| Crystal | System | Method | Remark | Result |
|---|---|---|---|---|
| aqueous-phase process [Mn(H$_2$O)$_6$]³⁺ + C$_6$H$_5$O$_7$³⁻ → [Mn(C$_6$H$_5$O$_7$)(H$_2$O)$_3$] + 3 H$_2$O | ligand, in any protonation state: citrate | ωB97M-V/SMD//B3LYP-D4 with no outer waters | this method missed its lab check; the method's mean absolute error on like measurements is 9.3 log units | log10 of the binding constant at 25 °C 44.3; standard Gibbs energy of reaction at 25 °C -252.7 kJ/mol |
| amorphous In-Zn-O with In:Zn = 1:5 | In atom (bonded to 6 O; 3.47 Å from the defect) at an O vacancy (charge +2; the missing O was bonded to 4 Zn; nearest metals Zn at 2.0 Å, Zn at 2.1 Å, Zn at 2.3 Å, Zn at 2.5 Å and Zn at 3.3 Å) | r²SCAN | such values missed their lab check, which had only other elements; a learned potential made the glass; includes a lasting rearrangement of the glass; the sign means little, as η is near 1 | quadrupole coupling C_Q of ¹¹⁵In 213 MHz; field-gradient asymmetry η 0.95 |
| AlN(0001), with three F for every four top Al atoms | surface Al atom (bonded to 3 N, and to Cl of the adsorbate; 1.7 Å below the adsorbate-free surface's top heavy atom; one of 2 alike) beside intact adsorbed TiCl4, coverage 1.00 per nm² | r²SCAN on r²SCAN+rVV10 geometries | the slab has an unscreened polarization field; a bond of the surface opens | Bader charge of Al (ground state) 2.39 e; Bader charge of Al (with the core hole, counting its charge) 2.62 e; range of the initial-state Al 2p3/2 shifts over the like atoms (highest less lowest) 0.07 eV |
| amorphous SiO$_2$ with a surface Si-CH$_3$ density of 4.1 nm⁻² | surface Si atom (bonded to 4 O, and to F of the adsorbate; 3.3 Å below the adsorbate-free surface's top heavy atom) beside adsorbed atomic F, areal coverage of 0.69 per square nanometer | r²SCAN on r²SCAN+rVV10 geometries | one small patch, and a learned potential made the glass; at best metastable, as a reacted form is lower | Bader charge of Si (ground state) 3.27 e; Bader charge of Si (with the core hole, counting its charge) 3.52 e |